Simulation summary

TaPd2 intermetallic (space group Immm), (001)-plane biaxial strain: +2.4% by LDA (remark: doubtful: the average over energy may be far from the value at the Fermi level itself, and can even change the other way) => density of states within about 0.2 eV of the Fermi energy 0.596 states/eV per atom